Computed values

Q: What does r2SCAN meta-GGA give for Ir diffusing by the vacancy mechanism in molybdenum monocarbide (P-6m2) (on Mo's site, paired with a vacancy of Mo) (remark: this method missed its lab check)?
A: The extrinsic diffusion activation energy (fixed vacancy concentration) is 2.97 eV.

Q: What does binary-encounter-Bethe (BEB) theory on G0W0 levels//ωB97X-D3(BJ) give for gaseous SnMe3(SiCl3) (name: trimethyl(trichlorosilyl)tin) (remark: this method missed its lab check)?
A: The maximum total electron-impact ionization cross section is 27.0 Å².

Task: estimate the r2SCAN meta-GGA result for a Ga atom (bonded to 4 O; 3.98 Å from the defect) at an O vacancy (charge +2; the missing O was bonded to 4 Zn; nearest metals Zn at 1.9 Å, Zn at 2.1 Å, Zn at 2.4 Å, Zn at 3.0 Å and Zn at 3.3 Å) in amorphous gallium zinc oxide with an atomic Ga:Zn ratio of 1:2 (remark: such values missed their lab check; a learned potential made the glass).
Answer: ⁷¹Ga NMR quadrupolar coupling parameter C_Q -11.3 MHz and asymmetry parameter of the nuclear quadrupole interaction 0.59

Task: estimate the optB88-vdW//rev-vdW-DF2 result for SiH<sub>2</sub>I<sub>2</sub>(ads) → SiH<sub>2</sub>I(ads) + I(ads) on Si-terminated TaSi<sub>2</sub>(10-12), N(CH<sub>3</sub>)<sub>2</sub>-precovered at 3.9 nm⁻² (1.53 nm² cell) (remark: the same calculation in rev-vdW-DF2 missed its lab check on clean surfaces' barriers; an adsorbed state may be short-lived; it may split as it lands; the layer rearranges into a higher form than its reference, and a lower one may exist; only an estimate, as no saddle converged).
Answer: activation energy (E<sub>a</sub>) relative to the adsorbed reactant state 0.90 eV

Task: estimate the HSE06 hybrid DFT result for N at an interstitial site (N<sub>i</sub>) in bixbyite diindium trioxide (charge +2, spin 1/2, about C1 symmetry, nucleus: In with 5 O at 2.08 to 2.20 Å, 3.49 Å from the atom with the most spin) (remark: the isotropic part lacks core polarization).
Answer: smallest-magnitude principal component of the indium-115 hyperfine interaction 7.14 MHz, intermediate-magnitude principal value of the ¹¹⁵In hyperfine tensor 7.48 MHz and ¹¹⁵In hyperfine A-tensor eigenvalue with the largest absolute value 12.1 MHz

Task: estimate the DD-PBE0 on HSE06 geometries result for a N–N defect pair (NO–NO) in cubic yttrium sesquioxide (charge +2, spin 1, about C2 symmetry) (remark: such values missed their lab check; not corrected for spin contamination; values under 150 MHz may be the supercell's).
Answer: ZFS parameter D (spin-spin only) 21369 MHz and magnitude of the zero-field splitting parameter E (spin-spin contribution only) 119 MHz

Q: What does optB88-vdW//rev-vdW-DF2 give for the reaction Cu(P(CH3)3)(acac)* → Cu(CH3C(O)CHC(CH2)O)(P(CH3)3)* + H* on Al-terminated θ-CuAl2(001) precovered with 16.4 H per nm² (1.83 nm² cell, acac: acetylacetonate) (remark: the same calculation in rev-vdW-DF2 missed its lab check on clean surfaces' barriers; the surface itself rearranges; a bond is so stretched that an adsorbate may be little more than its pieces; the layer rearranges into a higher form than its reference, and a lower one may exist; an adsorbed state may be short-lived; it may split as it lands; may include a further rebuilding of the surface; a lower path, on which other bonds change too, may exist)?
A: The activation energy (E<sub>a</sub>) relative to the adsorbed reactant state is 2.14 eV.

Q: What does LAK on r²SCAN+rVV10 geometries give for 2H-phase MoS<sub>2</sub> (P63/mmc) with 6.25% substitution of Cl for S (dopant density 2.3×10²¹ cm⁻³) (bulk layered crystal, periodic array of neutral dopants, at the undoped r2SCAN+rVV10 lattice, site symmetry 3m, no spin-orbit coupling) (remark: not checked against measurements; another form is close in energy, and other methods may prefer it; its carriers are neither clearly free nor bound)?
A: The M<sub>tot</sub> per dopant is 0.95 μ_B, the local spin moment m_Cl is 0.05 μ_B and the magnetization on the sites adjacent to Cl is 1.05 μ_B.

Task: estimate the PBE0-D3(BJ)//ωB97X-D3(BJ) result for the gas-phase reaction Hf(CH3O)(MeCp)2(CH3) + Si(NH2)4 → Hf(CH3O)(MeCp)(CH3)(NH2) + Si(NH2)3(cyclo[C(CH3)CHCHCHCH]) (second reactant: a molecular model of an amino group; surface modeled: silicon nitride) (remark: not checked against measurements).
Answer: H(products) − H(reactants) at 298 K 130.9 kJ mol⁻¹

Q: What does TASK give for vacant O site near the boundary between non-crystalline HfO<sub>2</sub> and non-crystalline Al<sub>2</sub>O<sub>3</sub> (1.9 Å into the amorphous Al2O3 from interface 1, at a site bonded to 3 Al) (remark: one site in one model; not converged with the cell's size; a lower structure may be missing; the same calculation in HSE06 missed its lab check)?
A: The E<sub>t</sub> − E<sub>v</sub> (+2/0), a-HfO<sub>2</sub> is 3.56 eV.

Q: What does RPBE on r²SCAN geometries give for Ge diffusing by the vacancy mechanism in hafnium metal (P6<sub>3</sub>/mmc) (on Hf's site, paired with a vacancy of Hf) (remark: not checked against measurements)?
A: The barrier to migration parallel to the (001) plane is 0.74 eV, the upper bound on the 3D migration barrier is 0.88 eV, the highest saddle-point energy for solute jumps, relative to the most stable solute–vacancy pair is 0.72 eV and the E<sub>b</sub>(solute–vacancy), with E<sub>b</sub> > 0 for attraction is 0.15 eV.

Task: estimate the RPBE//rev-vdW-DF2 result for the reaction SiH4* + I* → SiH3* + HI* on Si-terminated NbSi2(10-12) precovered with 5.2 I per nm² (1.53 nm² cell) (remark: the layer rearranges into a higher form than its reference, and a lower one may exist; an adsorbed state may be short-lived; the barrier may be too high, as the path starts above the reactants' lowest state).
Answer: E<sub>TS</sub> − E(separately adsorbed products) 1.90 eV

Task: estimate the r²SCAN+rVV10//rev-vdW-DF2 result for the reaction HCOOH* → CHOH* + O* on Ru(0001) precovered with 1.3 dmpd per nm² (1.59 nm² cell, dmpd: 2,4-dimethylpentadienyl) (remark: the same calculation in rev-vdW-DF2 missed its lab check on clean surfaces' barriers; an adsorbed state may be short-lived).
Answer: E<sub>TS</sub> − E(separately adsorbed products) 1.27 eV

Task: estimate the r²SCAN ΔSCF on r²SCAN+rVV10 geometries result for a C atom (bonded to 3 H and C; one of 4 alike) of intact adsorbed Hf(NEtMe)4 on amorphous InGaZnO4 with 6.9 OH per nm² (coverage 0.43 per nm²) (remark: not checked against measurements; one small patch, and a learned potential made the glass; the surface is metastable, as it has a lower form; at best metastable, as a reacted form is lower).
Answer: C 1s BE shift referenced to C attached to 3 H and one C in TEMAHf vapor -0.30 eV, ΔE<sub>i</sub> of the C 1s level w.r.t. C bonded to 3 H and C in gaseous Hf(NEtMe)4 0.36 eV and C 1s CLS final-state contribution (ref. C bonded to 3 H and C, gaseous Hf(NEtMe)4) -0.66 eV

Task: estimate the HSE06 hybrid DFT result for C on O's site next to Sr on Zr's site in monoclinic ZrO2 (P21/c) (charge -1, spin 1/2, on the O site with 3 Zr at a mean 2.09 Å, about C1 symmetry, nucleus: Zr with 7 O at 2.05 to 2.27 Å, 3.13 Å from the atom with the most spin).
Answer: Voronoi atomic spin population ρ 0.012 electrons, integrated s spin density inside the atomic PAW sphere 0.003 electrons, p contribution to the site's PAW-sphere spin magnetisation 0.001 electrons and d contribution to the site's PAW-sphere spin magnetisation 0.008 electrons

Q: What does HSE06 hybrid DFT give for a vacancy–H defect pair (V<sub>B</sub>–H<sub>i</sub>) in c-boron nitride (charge +1, spin 3/2, about C3v symmetry, nucleus: N with 4 B at 1.56 to 1.57 Å, 2.41 Å from the atom with the most spin, mean of 6 alike) (remark: a state with opposed spins is lower; not HSE06's ground state)?
A: The principal component of A(¹⁴N) with the smallest absolute value is 1.27 MHz, the intermediate-magnitude principal value of the ¹⁴N hyperfine tensor is 1.30 MHz, the ¹⁴N HFC tensor principal value of greatest magnitude is 4.80 MHz and the core-polarization contribution to the ¹⁴N isotropic hyperfine coupling constant is -1.09 MHz.

Q: What does r2SCAN meta-GGA give for H_i in a-In-Mg-O (In:Mg = 5:1) (charge -1, as a hydroxyl whose O is bonded to In at 2.15 Å, Mg at 2.39 Å, In at 2.47 Å, with the next O 2.5 Å from H) (remark: a learned potential made the glass; this method's wavenumbers just missed their lab check)?
A: The O-H stretching frequency in the harmonic approximation is 3753 cm^-1, the d_O-H is 0.965 angstrom and the net Bader charge of H is 0.54 e.

Q: What does DD-PBE0 on HSE06 geometries give for a substitutional Au impurity at the Al site (AuAl) in wurtzite aluminium nitride (P6<sub>3</sub>mc) (charge -1, spin 1/2, about C3v symmetry, nucleus: N with 4 Al at 1.91 Å, 3.05 Å from the atom with the most spin)?
A: The ¹⁴N isotropic hyperfine coupling constant is 10.0 MHz, the ¹⁴N anisotropic hyperfine constant b (A∥ = a + 2b) is 1.96 MHz, the quadrupolar coupling constant C<sub>Q</sub> for nitrogen-14 is 0.21 MHz and the Voronoi atomic spin population ρ is 0.040 electrons.

Q: What does G0W0@ωB97X-D3(BJ)//ωB97X-D3(BJ) give for gaseous InMe3(PH3) (name: trimethyl(phosphine)indium) (remark: not checked against measurements)?
A: The negative of the energy of occupied level 2 relative to vacuum, counted from the highest, degenerate levels grouped is 10.5 eV, the negative of the energy of occupied level 3 relative to vacuum, counted from the highest, degenerate levels grouped is 13.2 eV, the negative of the energy of occupied level 4 relative to vacuum, counted from the highest, degenerate levels grouped is 13.4 eV, the negative of the energy of occupied level 5 relative to vacuum, counted from the highest, degenerate levels grouped is 14.8 eV, the negative of the energy of occupied level 6 relative to vacuum, counted from the highest, degenerate levels grouped is 20.8 eV and the negative of the energy of occupied level 7 relative to vacuum, counted from the highest, degenerate levels grouped is 21.1 eV.

Task: estimate the HSE06 hybrid DFT result for interstitial O near the interface of HfO<sub>2</sub>/SiO<sub>2</sub> on Si(001) (0.6 Å into the Si from interface 1, the upper (001) face of Si against SiO2, bonded to 2 Si at charge 0, bonded to 2 Si at charge -2) (remark: one site in one model; its rebonding leaves an atom further out short of a bond; its depth differs with its charge; this method missed its lab check).
Answer: Fermi-contact term A<sub>iso</sub> for Si-29, atom of highest spin density, q = -1 -260.7 MHz

Q: What does RPBE on rescaled r²SCAN geometries give for one phosphorus atom captured by a single vacancy in wolfram (Pm-3n) (the lowest of the inequivalent W sites) (remark: not checked against measurements)?
A: The log10 of the vacancy concentration per host atom required to trap 50% of the P at 100 °C is -85.9, the log10 of the vacancy concentration per host atom required to trap 50% of the P at 400 °C is -48.0 and the log10 of the vacancy concentration per host atom required to trap 50% of the P at 800 °C is -30.5.

Task: estimate the harmonic transition-state theory on RPBE//rev-vdW-DF2 result for the loss of one N atom from adsorbed NH<sub>2</sub>N to the Rh(100) surface, leaving NH<sub>2</sub>* and N*.
Answer: log10(k<sub>1</sub>/s⁻¹), forward step, T = 200 °C 5.5, log10(k<sub>1</sub>/s⁻¹), forward step, T = 300 °C 6.7, log10(k<sub>1</sub>/s⁻¹), forward step, T = 400 °C 7.5 and log10 of the backward rate constant in site⁻¹ s⁻¹ at 300 °C and unit coverages -4.3

Task: estimate the HSE06 on r²SCAN geometries result for Al on Ga's site at the Ga core of the 30° Shockley partial in GaAs (F-43m) (Burgers vector 1/6⟨112⟩, line along ⟨110⟩, glide plane (111), core structure: glide set, with its core atoms paired along the line, one defect per 16.0 Å of line) (remark: the same calculation in r2SCAN missed its lab check in Si).
Answer: binding energy to the dislocation in charge state 0 (positive = attractive) 0.04 eV

Q: What does DFT-LDA give for perovskite BaZrO3 with 1 Zn for Zr and 1 O vacancy in 8 formula units (lowest arrangement found, stress-free, space group Cm, pseudocubic axes a ≤ b ≤ c) (remark: not checked against measurements; includes local shifts around the defects)?
A: The average polar displacement of Zr along a is 0.005 angstrom, the mean polar displacement Δ_Zr along b is 0.005 angstrom and the average polar displacement of Zr along c is 0.047 angstrom.